transition-state theory on optB88-vdW//r2SCAN+rVV10 gives bis(ethylcyclopentadienyl)ruthenium adsorbed on a full inhibitor layer of (dimethylamino)dimethyl(3,3,3-trifluoropropyl)silane (bound by SiMe2(C2H4CF3)(NMe2) + H* → SiC5H10F3* + C2H7N; 2.1 per nm²) on a-SiO₂ (4.1 OH/nm²) (cell footprint 1.45 nm²) (remark: not checked against measurements; one patch of a glass that a learned potential made; the slab has a lower form; with estimated vibrations) an activation energy of non-dissociative desorption at 250 °C (Arrhenius) of 0.98 eV, a log10 k_des (k_des in s⁻¹) for desorption of the intact molecule at 150 °C of 6.5, a log10 k_des (k_des in s⁻¹) for desorption of the intact molecule at 250 °C of 8.8 and a log10 k_des (k_des in s⁻¹) for desorption of the intact molecule at 350 °C of 10.3.
optB88-vdW//r2SCAN+rVV10 predicts that the reaction WOCl4 → WOCl3* + Cl* at a full inhibitor layer of aniline (bound by aniline → C6H6N* + ½ H2; 2.7 per nm²) on clean W(110) (cell footprint 1.48 nm²) (remark: not checked against measurements; from a constrained structure, not a true saddle; the adsorbed precursor is ionized, so this holds only at about one per cell) has an activation barrier relative to the adsorbed state of 0.50 eV.
r2SCAN+rVV10 predicts that the reaction MoF5* + H2 → MoHF4* + HF on a-MoO₃:OH (4.1 nm⁻², Mo native-oxide model) after MoF₆ chemisorption, O-H* + MoF₆ → O-MoF₅* + HF (cell footprint 1.46 nm²) (remark: not checked against measurements; from a constrained structure, not a true saddle; one patch of a glass that a learned potential made; the precursor's own reaction is doubtful) has an activation barrier relative to the adsorbed state of 1.48 eV and an energy of the transition state with respect to the separated reactants of 1.41 eV.
transition-state theory on rev-vdW-DF2//r2SCAN+rVV10 predicts that MoO2Cl2 adsorbed on a full inhibitor layer of (dimethylamino)dimethyl(octyl)silane (bound by SiMe2(nOct)(NMe2) + H* → SiC10H23* + C2H7N; 2.7 per nm²) on amorphous Al2O3 with 7.2 OH per nm² (1.11 nm² cell) (remark: not checked against measurements; one patch of a glass that a learned potential made; the slab has a lower form; with estimated vibrations) has a log10 k_des (k_des in s⁻¹) for desorption of the intact molecule at 250 °C of 12.2.
optB88-vdW//r2SCAN+rVV10 gives the reaction Ru(PhEt)(Et-chd) → Ru(PhEt)* + Et-chd* (Ru(PhEt)(Et-chd) = (1-ethyl-1,4-cyclohexadiene)(ethylbenzene)ruthenium) at a full inhibitor layer of pyridine (bound by pyridine → C5H4N* + ½ H2; 4.7 per nm²), less one molecule per cell, on clean Cu(111) (cell footprint 1.48 nm²) (remark: not checked against measurements; a higher saddle may lie on the way; a spectator ligand has slipped on or left its metal; from a constrained structure, not a true saddle; the inhibitors move aside, over an unknown barrier) an energy of the transition state with respect to the separated reactants of 2.32 eV, an activation barrier relative to the adsorbed state of 3.47 eV and a shift of the transition-state energy by the inhibitor, inhibited less uninhibited surface, each at its best site of 2.50 eV.
transition-state theory on rev-vdW-DF2//r2SCAN+rVV10 predicts that the reaction Hf(NMe2)4 → HfC8H24N4(H)* (in which the surface's O-H bond parts, with what it took from the surface in brackets; Hf(NMe2)4 = tetrakis(dimethylamido)hafnium) at a full inhibitor layer of CF3C2H4SH (bound by CF3C2H4SH + OH* → C3H4SF3* + H2O; 3.3 per nm²) on amorphous HfO2 with 6.7 OH per nm² (1.19 nm² cell, gas at 10 Pa) (remark: not checked against measurements; from a constrained structure, not a true saddle; one patch of a glass that a learned potential made; with estimated vibrations) has an Arrhenius Ea of the reaction from the adsorbed state at 250 °C of 0.37 eV, a decadic logarithm of the rate coefficient in s⁻¹ for reaction out of the adsorbed state at 250 °C of 6.3, a log10(k_rev/s⁻¹) at 250 °C of 7.7 and a log10 of the site-normalized forward reaction rate in s⁻¹ at 250 °C, treating the reaction as irreversible of -3.1.
transition-state theory on r2SCAN+rVV10 gives TiI4 adsorbed on a full inhibitor layer of butanethiol (bound by BuSH → C4H9S* + ½ H2; 5.6 per nm²), less one molecule per cell, on clean TiN(100) surface (cell footprint 1.78 nm²) (remark: not checked against measurements; the reference layer relaxed to a lower form; with estimated vibrations) a log10 k_des (k_des in s⁻¹) for desorption of the intact molecule at 250 °C of 13.0.
transition-state theory on r2SCAN+rVV10 predicts that the reaction Ru(C6H6)(chd·H)* + H2 → Ru(chd·H)(H2)* + C6H6 (with the co-reactant's H-H bond parted) on amorphous WO3 with 4.1 OH per nm² (a model of tungsten's native oxide), carrying the product of O-H* + Ru(C6H6)(chd) → O-Ru(C6H6)(chd·H)* (surface cell area 1.46 nm², p = 10 Pa) (remark: not checked against measurements; a higher saddle may lie on the way; a lower path may exist; an unconfirmed saddle; one patch of a glass that a learned potential made; with estimated vibrations) has a log10 of the net rate per site in s⁻¹ at 150 °C, ignoring competing reactions of -0.8, a log10 of the net rate per site in s⁻¹ at 250 °C, ignoring competing reactions of 0.2, a log10 of the net rate per site in s⁻¹ at 350 °C, ignoring competing reactions of 0.8 and a log10 of the net rate per site in s⁻¹ at 450 °C, ignoring competing reactions of 1.4.
rev-vdW-DF2//r2SCAN+rVV10 predicts that the reaction C4H11OSi* → CH3* + C3H8OSi* at a full inhibitor layer of methoxytrimethylsilane (bound by SiMe3(OMe) → SiC4H11O* + ½ H2; 2.6 per nm²) on clean Mo(110) (cell footprint 1.54 nm²) (remark: r2SCAN+rVV10 missed its lab check on layers' densities and losses; a higher saddle may lie on the way; other bonds change too) has an energy barrier to reaction of 0.72 eV.
RPBE//r2SCAN+rVV10 gives the reaction RuCpEt(CO)2 → RuC7H5O2* + C2H5* (RuCpEt(CO)2 = dicarbonyl(cyclopentadienyl)(ethyl)ruthenium) on disordered RuO₂ adlayer on Ru(0001) with surface OH coverage of 3.8 per nm² (model of native RuOx on Ru) (cell footprint 1.57 nm²) (remark: not checked against measurements; its electronic state is in doubt; one patch of a glass that a learned potential made) an energy change from isolated reactants to adsorbed products, surface annealed of 0.40 eV.
transition-state theory on optB88-vdW//r2SCAN+rVV10 predicts that the reaction MoO2Cl2 → MoO2Cl* + Cl* on hydroxylated h-La₂O₃(0001) with 10.0 OH nm⁻² (surface cell area 1.20 nm², p = 10 Pa) (remark: r2SCAN+rVV10 missed its lab check on sticking probabilities; a higher saddle may lie on the way; an unconfirmed saddle; includes a surface proton's move; other bonds change too; the slab has a lower form; the surface has many forms, and lower ones may exist; with estimated vibrations) has an Arrhenius Ea of the reaction from the adsorbed state at 250 °C of 0.14 eV, a decadic logarithm of the rate coefficient in s⁻¹ for reaction out of the adsorbed state at 250 °C of 12.2 and a log10 of the site-normalized forward reaction rate in s⁻¹ at 250 °C, treating the reaction as irreversible of 4.2.
transition-state theory on rev-vdW-DF2//r2SCAN+rVV10 gives the reaction CoCp2 → C10H9Co* + H* (by C-H scission; CoCp2 = bis(cyclopentadienyl)cobalt) at a full inhibitor layer of butanethiol (bound by BuSH → C4H9S* + ½ H2; 5.7 per nm²) on clean Ru(0001) (surface cell area 1.57 nm², p = 10 Pa) (remark: not checked against measurements; a structure isn't fully relaxed; from a constrained structure, not a true saddle; the final products' energy is unknown; the inhibitors move aside, over an unknown barrier; with estimated vibrations) a log10 of the net rate per site in s⁻¹ at 150 °C, ignoring competing reactions of -54.4, a log10 of the net rate per site in s⁻¹ at 250 °C, ignoring competing reactions of -44.2 and a log10 of the net rate per site in s⁻¹ at 350 °C, ignoring competing reactions of -37.2.